## GaY₃S₆ in Cmc2₁
DFT-HSE06 results
volume per atom: 22.8 A^3/atom

## Mo₂WS₅Te in P3m1, W_Te⁰ center, 36 atoms per supercell, pure elements as reference
DFT-PBEsol results
remark: doubtful: it includes the strain energy of another functional's geometry
formation enthalpy: 4.18 eV

## Mo₂Ta₄ZrHfC₆ in Pm
PET-MAD-S 1.6 (machine-learned potential) results
shear sound speed (polycrystalline): 3.302 km/s
ΘD (elastic): 473.4 K

## BaPdSn in P213, (001) surface, 10.6 Å film
HISS results
workfunction: 3.36 eV

## Sc3RhGa2 in P4/mmm, (110) surface, 9.3 Å film
r2SCAN+D3(BJ)-ATM results
workfunction: 3.91 eV

## Ga₂Sr₃O₆ in I4/mmm, (101) facet, film 3.8 angstroms in thickness
MS1 results
remark: doubtful: it includes the strain energy of another functional's geometry
surface energy per unit area: 0.78 J/m2

## Zn₂AuZr in F-43m, Cd_Zn center (next to 4 Au and 4 Zn), site fraction 1/16
BEEF-vdW results
remark: doubtful: it includes the strain energy of another functional's geometry
substitution energy E_sub: 0.19 eV

## KTlCl2 in R3m, (11-20) surface, 6.5 Å film
DFT-HSE06 results
theoretical bandgap: 4.71 eV

## RuTlOCl4 in C2/m
DFT-HSE06 results
density of states within about 0.2 eV of the Fermi energy: 0.276 states/eV per atom

## CrMo, (110)-oriented film, ≈10 Å thick, Cr → W substitution at the outermost Cr sites
DFT-r2SCAN results
workfunction: 5.04 eV

## HfS₂ in Fd-3m, (001) facet, film 10.2 angstroms in thickness
DFT-HSE06 results
VBM depth below vacuum: 6.49 eV

## VMgO₃ in Cmcm, Ca_Mg center, site fraction 1/6
PBE0 results
theoretical largest gap near EF: 4.678 eV
theoretical HOMO-LUMO gap: 4.678 eV
net magnetic moment of the simulation cell (spin only): 6 μ_B
maximum local spin moment: 0.795 μ_B

## Ir₃MnLa₂ in R-3m, Ag_Ir center, site fraction 1/12
DFT-PBEsol results
substitution energy E_sub: 1.14 eV

## SnO2, Sb substituting for Sn in a sheet, 1 in 12
r2SCAN+D3(BJ) results
remark: doubtful
net magnetic moment of the simulation cell (spin only): 0.500 μ_B
maximum local spin moment: 0.094 μ_B

## AgBC₄N₄ in P-43m, Te_Ag center, site fraction 1/4
rev-vdW-DF2 results
net magnetic moment of the simulation cell (spin only): 0.999 μ_B
maximum local spin moment: 0.456 μ_B

## SiO2 in P1, Sb substituting for Si (site 1 of 4), 1 in 16
DFT (LDA) results
net magnetic moment of the simulation cell (spin only): 1 μ_B
maximum local spin moment: 0.347 μ_B